DFT results

- triclinic CuHgF5 (space group P-1, no. 2): HSE06 (remark: doubtful) calculated maximum gap around the Fermi energy 2.195 eV
- cubic GdNiSb (space group F-43m, no. 216), Zr-on-Gd substitution, 1 out of 8: PBEsol (remark: doubtful) maximum spin magnetic moment on a single atom 6.801 Bohr magnetons
- IrCo2Pt (space group P4/nmm), (100) surface, 3.7 Å film: HSE06 calculated energy gap 0.0 eV
- rhombohedral NiPtO3 (space group R-3, no. 148), S-on-O substitution, 1 out of 24: PBEsol (remark: not the ground state) M_tot per cell 15.98 Bohr magnetons, maximum spin magnetic moment on a single atom 1.482 Bohr magnetons
- Na3NbSe4 (space group I-43m), (001) surface, 7.4 Å film: TASK E_vac − E_CBM 3.8 eV
- cubic Mn3Ir (space group Pm-3m, no. 221), neutral C at an interstitial site, calculated in a cell of 32 atoms: AM05 DOS within ~0.4 eV of EF 1.612 states/eV per atom, degree of spin polarisation around EF 3.80 %, M_tot per cell 75.97 Bohr magnetons, maximum spin magnetic moment on a single atom 3.126 Bohr magnetons
- monoclinic Pb2ZnO2Cl2 (space group C2/m, no. 12): vdW-DF-cx hole effective mass mh* harmonically averaged over directions 1.096 m_0
- LaNi2SnP, (100) thin film, slab thickness of about 11 Å, indexed in the ordered cell, La atoms nearest the surface replaced with Y: HSE06 WF 4.1 eV
- SrMn2F6 (space group P-31m): r2SCAN volume per atom 15 Å^3/atom
- (010) orthorhombic IrAsTe surface (space group Pca21, no. 29), 12.3-Å-thick slab: HSE06 average nearest-neighbor distance 2.489 Å, z_max − z_min of the slab's atomic positions 10.78 Å, separation of the closest pair of atoms 2.375 Å
- ScZnVO4 (space group Imma), neutral Sc-on-Zn antisite, 28-atom cell, from the pure elements: r2SCAN (remark: doubtful: the reference from which the result counts may be unsound) formation energy -4.2 eV
- monoclinic InGaSTe (space group Pm, no. 6), Cl-on-Te substitution (4-fold site), 1 out of 8: PBEsol energy of substitution -0.6 eV